When a F-for-O substitution paired with an Al monovacancy in alpha-Al2O3 (charge 0, spin 1, about C1 symmetry, nucleus: Al with 6 O at 1.82 to 1.98 Å, 1.93 Å from the atom with the most spin) is calculated with r2SCAN on HSE06 geometries, the aluminum-27 nuclear quadrupole coupling eQV_zz/h is 3.12 MHz and the net unpaired spin inside the atomic Voronoi polyhedron is -0.005 electrons. We ran r²SCAN on Si dangling-bond defect of the Si_2O≡Si type near the interface of SiO2 on Si(001) (1.2 Å into the Si from interface 1, total charge 0, reaction: Si• + H2S → Si-SH + H) (remark: one path at one site in one model; the bonds that change differ from those named; the released atom ends up bonded, not free; not checked against measurements) and found that its ETS relative to neutral DB + H2S(g) is 0.33 eV and its energy of the final state with respect to the neutral dangling bond plus free H2S is -0.72 eV. When monoclinic WAs2 in C2/m (r²SCAN geometry, b < c < a setting) is calculated with GGA-PBEsol, the ρλ product (constant mean free path, from the direction-averaged conductivity) is 21.8 ×10⁻¹⁶ Ω m². When the reaction star-C4* → CCC* + C* on Al/Co-terminated CoAl(110) (star-C4: three bare carbon atoms around a fourth) is calculated with harmonic transition-state theory on optB88-vdW//rev-vdW-DF2 (remark: the same calculation in rev-vdW-DF2 missed its lab check on barriers; the program warned about an electronic state), the log10(k1/s⁻¹), forward step, T = 200 °C is 7.3, the log10(k1/s⁻¹), forward step, T = 300 °C is 8.3, the log10(k1/s⁻¹), forward step, T = 400 °C is 9.1 and the log10 of the reverse rate constant in s⁻¹ at 300 °C, per site at unit coverages is -3.1. When Hf0.5Zr0.5O2 (polar orthorhombic Pca2₁) doped with La on 6.25% of the cation sublattice and charge-balanced by vacancies on 1.56% of O sites ((111) film, -2% biaxial strain, Hf15Zr15La2O63 SQS cell, homogeneous polarization switching via the tetragonal phase) is calculated with r²SCAN (remark: not checked against measurements), the ferroelectric switching energy barrier is 60.8 meV per formula unit, the energy difference between the reversed and initial states at fixed dopant positions is 52.6 meV per formula unit and the half of the polarisation reversal 2P_s along the c-axis is 46.4 μC/cm². When the gas-phase dissociative ionization e⁻ + BMe2(OH2) → BMe2 + H2O⁺ + 2 e⁻ is calculated with B2GP-PLYP-D3(BJ)//ωB97X-D3(BJ) (remark: not checked against measurements), the thermodynamic energy threshold E_thr at 0 K is 12.62 eV. We ran r²SCAN on a Zn atom (neighbours O at 1.93, 1.99 and 2.09 Å; H at 1.72 Å; nearest metal Zn at 2.71 Å; 1.72 Å from the defect) at interstitial H (charge -1; as H on metal; nearest metals Zn at 1.7 Å, Zn at 1.8 Å, Zn at 1.9 Å, Ga at 3.1 Å and Ga at 3.5 Å) in amorphous Ga-Zn oxide (Ga:Zn = 2:1) (remark: such values missed their lab check; a learned potential made the glass; usually not the lowest form at this charge; includes a lasting rearrangement of the glass) and found that its nuclear quadrupole coupling constant C_Q of ⁶⁷Zn is -16.2 MHz and its EFG asymmetry parameter η is 0.61. When the gas-phase ion-pair formation e⁻ + AuCl(PMe3) → Au(PMe3)⁺ + Cl⁻ + e⁻ is calculated with B2GP-PLYP-D3(BJ)//ωB97X-D3(BJ) (remark: not checked against measurements), the thermodynamic energy threshold E_thr at 0 K is 6.70 eV. We ran HSE on a vanadium-for-Si substitution in alpha-Si3N4 (6c site, 4-fold coordinated by nitrogen, average site–N distance 1.74 Å) and found that its nearest-neighbour V–N distance, charge state -2 is 1.95 Å and its off-center distance of the V dopant, charge state -2 is 0.25 Å. When a N interstitial defect in cubic Zr3Al in Pm-3m is calculated with GGA-PBEsol (remark: not checked against measurements), the formation energy relative to the most stable N site in the extreme Zr-rich limit, where a native defect has zero formation energy is 0.00 eV, the formation energy relative to the most stable N site in the extreme Al-rich limit, where a native defect has zero formation energy is 0.00 eV and the defect formation energy relative to the lowest-energy N site, with chemical potentials halfway between their extremes is 0.00 eV. We ran RPBE on r2SCAN geometries on substitutional B on the Ru site in amorphous Ru50Ta50 (averaged over sites) (remark: not checked against measurements; a learned potential made the glass; some hops differ from the host atom's; only 2 sites gave a value; sites were chosen for an easy hop of the host's atom) and found that its vacancy binding energy, Eb, with a neighbouring Ru vacancy (positive if attractive) is 0.21 eV. We ran r2SCAN on r2SCAN+rVV10 geometries on the reaction Si-O + H2 → Si-H + H-O of one molecule with one Si-O bond in organosilicate glass (SiCOH) with 25% of the bridging O atoms replaced by CH2 (Si32C16O48H32 supercell) (min. found across such bonds) (remark: the same calculation in r2SCAN+rVV10 missed its lab check on reaction energies; the glass is a bond-switching model) and found that its energy of reaction from the separated gas molecule and glass, negative when energetically favored is 0.90 eV.